DFT results

We ran HSE06 ΔSCF on r²SCAN+rVV10 geometries on a C atom (bonded to 2 H, N and C; one of 2 alike) of intact adsorbed trimethyl(pyrrolidino)silane on amorphous HfO2 with a surface OH density of 6.7 nm⁻² (coverage 0.84 per nm²) (remark: its lab check passed, but had no case like this; one small patch, and a learned potential made the glass) and found that its C 1s core-electron binding energy (CEBE) from the adsorbate-free substrate's vacuum level on a scale anchored to one measured line is 289.97 eV.

When a C atom (in CH4Al; bonded to 3 H and Al) of reacted AlMe (turned into CH4Al (with H from the slab, on O)) on hydroxylated (0001) surface of α-Al2O3 with a bridging OH density of 15.3 nm⁻² (coverage 0.73 per nm²) is calculated with HSE06 ΔSCF on r²SCAN+rVV10 geometries (remark: its lab check passed, but had no case like this; other products may be lower), the C 1s core-electron binding energy (CEBE) from the adsorbate-free substrate's vacuum level on a scale anchored to one measured line is 287.74 eV.